Crystal; Space group; Case; Theory; Remark; Result
LaPtInGa2; P4/nmm; (100) surface, 8.8 Å film; OFR2; -; theoretical VBM–CBM gap 0.00 eV
orthorhombic Au2SnBi (100) surface; #59; thickness t = 8.8 Å; HSE06; -; theoretical VBM–CBM gap 0.00 eV
tetragonal Ti5WCo4 (110) surface; #123; thickness t = 8.5 Å; r2SCAN; -; "mean NN distance 2.467 angstrom; vertical distance between the film's topmost and bottommost nuclei 6.604 angstrom; minimum interatomic distance 2.333 angstrom"
monoclinic InGaAl8As4Sb6; #6; -; PBEsol+D3; doubtful: it includes the strain energy of another functional's geometry; formation energy -0.19 eV/atom
rhombohedral AlBN2 (11-20) surface; #160; thickness t = 5.7 Å; SCAN+rVV10; -; theoretical Eg (direct) 3.268 eV
rhombohedral CrAlF6 (11-20) surface; #148; thickness t = 7.4 Å; PBEsol; -; EA 6.47 eV
monoclinic Li2Ta5NbO16; #7; -; r2SCAN; -; "highest zone-center phonon frequency of the computed cell 923.0 cm⁻¹; excess enthalpy over a mechanical mixture of P21/c LiNb3O8 and P21/c LiTa3O8 -1.027 meV per atom"
LiCrGe2O6; C2/c; (001) surface, 5.1 Å film; HSE06; -; E_surf 1.35 J/m^2
hexagonal BaY3Ru; #194; -; PET-OMAD-S (machine-learned potential); without LO-TO splitting; highest optical phonon frequency at Γ 210 cm⁻¹
cubic Cr4Ru8BeSn3; #221; -; r2SCAN; not the ground state; net magnetic moment μ 0.46 μ_B/atom
monoclinic Li2Al2Se3S; #5; -; PET-MAD-S 1.6 (machine-learned potential); -; cell volume per atom 22.3 Å³/atom
tetragonal MgLaSn (100) surface; #139; thickness t = 9.1 Å; PBEsol; -; density of states N(E) averaged over approximately EF ± 0.2 eV 0.753 states/eV per atom
C54 TiSi2; -; As(Si), 1/24 substitution; PBEsol; -; density of states N(E) averaged over approximately EF ± 0.4 eV 0.347 states/eV per atom
LiSc2BiO6; R3; neutral Bi vacancy, 40-atom cell, from the pure elements; r2SCAN; -; formation enthalpy 9.44 eV
SrCeN2; R-3m; neutral Sr vacancy, 28-atom cell; GAM; -; "theoretical largest eigenvalue gap in the neighborhood of the Fermi level 0.792 eV; theoretical ε(lowest unoccupied) − ε(highest occupied) 0.000 eV"
tetragonal ZrCrB; #129; B(i)^{0}, 24-atom supercell, referenced to the pure elements; PET-OMat-S (machine-learned potential); -; formation enthalpy 0.94 eV